With r²SCAN, we obtain for F9 O3 Ru4 (P1) a shortest Ru–O distance of 1.78 Å and a shortest Ru–F distance of 1.99 Å. Calculations on Co1 Fe6 Si1 (P4/mmm) with r²SCAN yield an average partial charge on iron by Bader partitioning of 0.08 e, an average partial charge on cobalt by Bader partitioning of -0.19 e and an average partial charge on silicon by Bader partitioning of -0.30 e. Calculations on Al2 La6 N1 O1 (Fm-3m) with r2SCAN+rVV10 yield a C11 of 139 GPa, a C12 of 37.6 GPa and a C44 of 40.7 GPa. With r2SCAN+rVV10, we obtain for K5OBrCl2 (Immm) a DOS effective mass m_d* of the conduction band of 0.45 mₑ, an effective conduction band density of states (300 K) of 7.6e+18 cm^-3, an energy separation between the two lowest conduction bands of 1.82 eV, a hole effective mass of 1.8 mₑ, a m*_DOS,h of 6.9 mₑ and an effective DOS N_v (T = 300 K) of 4.5e+20 cm^-3. With r²SCAN, we obtain for ZrAu6Al2 (P-3m1) a colour parameter L* of 77, an a* (CIELAB colour) of 2, a b* value of 1 and a chroma in the CIE L*a*b* colour space of 2. With r2SCAN+U, we obtain for F1 O3 V2 (Cmcm) a main component V_zz of the EFG tensor at F of -7.05 ×10²¹ V/m² and a F-site field-gradient asymmetry parameter of 0.13. With r²SCAN, we obtain for As3 P3 S1 Sc8 (R-3m) a real part ε_1 of the complex permittivity for 633 nm light of 6.9 and an imaginary part of the dielectric constant at a wavelength of 633 nm of 11. With r²SCAN, we obtain for Ir1 Ni1 Ru1 V1 (Pmmm) (remark: metallic, and in good metals electrons carry most of the heat) a Pugh's ductility index (B/G) of 1.82, a longitudinal speed of sound of 6.25 km/s, a shear sound velocity of 3.52 km/s, an average sound speed v_avg of 3.91 km/s, a Debye temp. of 499 K and a minimum lattice thermal conductivity κ_min of 1.4 W m⁻¹ K⁻¹. With r2SCAN + SOC, we obtain for C₆H₉BBr₃P (P2₁/c) a valence-band spin-splitting energy of 0.00 meV, a spin-splitting coefficient α_VB of 0.00 eV Å, a conduction-band spin splitting Δ_c of 0.00 meV and a linear spin-splitting coefficient of the conduction band of 0.00 eV Å. Calculations on Al2 Ca5 N8 Si2 (Pbcn) with r²SCAN yield an electron mass parallel to the b-axis of 0.93 mₑ, an electron effective mass along the a axis of 1.5 mₑ and an electron m* (∥ c) of 1.9 mₑ. With r2SCAN + SOC, we obtain for BaZn2F6 (P-31m) an E_g (r2SCAN+SOC) of 5.37 eV. Calculations on Mn1 Te3 Zn2 (Cc) with r2SCAN+rVV10 yield a largest on-site spin moment (sphere-integrated) of 4.33 μB and an energy of the lowest competing magnetic order relative to the lowest altermagnetic order of -4.3 meV per magnetic atom. With r²SCAN, we obtain for Au2 Mn3 Pd3 (Cmmm) a N_3d(E_F) of Mn in states/(eV·Mn atom) of 0.11, a N_4d(E_F) of Pd in states/(eV·Pd atom) of 0.082 and a N_5d(E_F) of Au in states/(eV·Au atom) of 0.048. With HSE, we obtain for Cs3 Mo2 O8 Rb1 (P-3m1) a calculated energy gap of 6.10 eV. Calculations on Ge1 N4 Sr4 (P2₁/c) with r2SCAN + SOC yield a valence-band spin-splitting energy of 0.00 meV, a spin-splitting coefficient α_VB of 0.00 eV Å, a conduction-band spin splitting Δ_c of 0.00 meV and a linear spin-splitting coefficient of the conduction band of 0.00 eV Å. With r²SCAN, we obtain for Ir1 P1 Te1 (Pmn2₁) a DOS effective mass m_d* of the conduction band of 1.0 mₑ, an effective conduction band density of states (300 K) of 2.5e+19 cm^-3, an energy separation between the two lowest conduction bands of 0.00 eV, a hole effective mass of 0.30 mₑ, a m*_DOS,h of 0.51 mₑ and an effective DOS N_v (T = 300 K) of 9.1e+18 cm^-3.